Cu₃NiLa₄ (space group Pmm2) by DFT (r2SCAN) => density of states at the Fermi level 0.73 per eV per atom, band value of the electronic specific heat coefficient 13.84 mJ/(mol K²)
Ca₃Ge (space group Cmcm) by DFT (r2SCAN) => density of states at the Fermi level 0.21 per eV per atom, band value of the electronic specific heat coefficient 1.96 mJ/(mol K²)
BaSr2Mg2 (space group Cmcm) by DFT (r2SCAN) => density of states at the Fermi level 0.64 per eV per atom, band value of the electronic specific heat coefficient 7.55 mJ/(mol K²)
AgYSr (space group I4mm) by DFT (r2SCAN) => density of states at the Fermi level 0.64 per eV per atom, band value of the electronic specific heat coefficient 4.56 mJ/(mol K²)
In₂AgBa₄ (space group I4/mmm) by DFT (r2SCAN) => density of states at the Fermi level 0.79 per eV per atom, band value of the electronic specific heat coefficient 13.09 mJ/(mol K²)
BaSr7Ca4 (space group Cm) by DFT (r2SCAN) => density of states at the Fermi level 0.57 per eV per atom, band value of the electronic specific heat coefficient 16.2 mJ/(mol K²)
Pt₂La₂Ca₃ (space group C2/m) by DFT (r2SCAN) => density of states at the Fermi level 0.85 per eV per atom, band value of the electronic specific heat coefficient 13.93 mJ/(mol K²)
Ba3Zn2Ga (space group C2/c) by DFT (r2SCAN) => density of states at the Fermi level 0.48 per eV per atom, band value of the electronic specific heat coefficient 6.78 mJ/(mol K²)
Au₂Sr₈P (space group P-1) by DFT (r2SCAN) => density of states at the Fermi level 0.54 per eV per atom, band value of the electronic specific heat coefficient 14.0 mJ/(mol K²)
Ba₂KO (space group Cmme) by r²SCAN+rVV10 => density of states at the Fermi level 0.55 per eV per atom, band value of the electronic specific heat coefficient 5.20 mJ/(mol K²)
Ag₂Ca₃Sr₄ (space group C2/m) by DFT (r2SCAN) => density of states at the Fermi level 0.56 per eV per atom, band value of the electronic specific heat coefficient 11.88 mJ/(mol K²)
SnLa (space group Cmcm) by DFT (r2SCAN) => density of states at the Fermi level 0.58 per eV per atom, band value of the electronic specific heat coefficient 2.72 mJ/(mol K²), density 6.64 g cm⁻³, SOC-corrected formation energy -0.924 eV atom⁻¹
Au₂RhBa₈ (space group C2/m) by r²SCAN+rVV10 => density of states at the Fermi level 0.74 per eV per atom, band value of the electronic specific heat coefficient 19.2 mJ/(mol K²)
Rh₂La₃ (space group R-3) by DFT (r2SCAN) => density of states at the Fermi level 0.65 per eV per atom, band value of the electronic specific heat coefficient 7.65 mJ/(mol K²)
La7Pd2Zn (space group P4/mbm) by DFT (r2SCAN) => density of states at the Fermi level 0.95 per eV per atom, band value of the electronic specific heat coefficient 22.4 mJ/(mol K²)
Al₂NaBr₈ (space group C2/m) by r²SCAN+rVV10 => density of states at the Fermi level 0.38 per eV per atom, band value of the electronic specific heat coefficient 9.8 mJ/(mol K²)
Ca₃Sr (space group C2/m) by DFT (r2SCAN) => density of states at the Fermi level 0.42 per eV per atom, band value of the electronic specific heat coefficient 3.92 mJ/(mol K²)
InRhFeHf (space group F-43m) by DFT (r2SCAN) => density of states at the Fermi level 0.36 per eV per atom, band value of the electronic specific heat coefficient 3.36 mJ/(mol K²)
In₂CuSr₈ (space group C2/m) by DFT (r2SCAN) => density of states at the Fermi level 0.57 per eV per atom, band value of the electronic specific heat coefficient 14.7 mJ/(mol K²)
SnNi₂Yb (space group Fm-3m) by DFT (r2SCAN) => density of states at the Fermi level 1.80 per eV per atom, band value of the electronic specific heat coefficient 17.00 mJ/(mol K²)
Rh₂Ba₆P (space group C2/m) by r²SCAN+rVV10 => density of states at the Fermi level 0.47 per eV per atom, band value of the electronic specific heat coefficient 10.08 mJ/(mol K²)
IrBa₆N (space group C2/m) by r²SCAN+rVV10 => density of states at the Fermi level 0.56 per eV per atom, band value of the electronic specific heat coefficient 10.64 mJ/(mol K²)
InAuSr₃ (space group C2/m) by DFT (r2SCAN) => density of states at the Fermi level 0.54 per eV per atom, band value of the electronic specific heat coefficient 6.40 mJ/(mol K²)
ZnRh₂Ba₂ (space group R-3m) by r²SCAN+rVV10 => density of states at the Fermi level 0.60 per eV per atom, band value of the electronic specific heat coefficient 7.15 mJ/(mol K²)